formula  space group  functional  modulus of elasticity in shear [GPa]  elastic modulus [GPa]
CdZn4S5  P3m1  r²SCAN  30  78
Sc31CrAg32  Im-3m  r²SCAN  32  85
Ba2HfTiO6  Fm-3m  r²SCAN+rVV10  115  285
MgHfRh2  P4/mmm  r²SCAN  75.1  194
YZr3N4  Pm-3m  r²SCAN  160  393
Ta11RuSi24  C2  r²SCAN  153  365
La2Mo3O12  C2/c  r²SCAN  29  75
MgAuZn  Pnma  r²SCAN+rVV10  17  47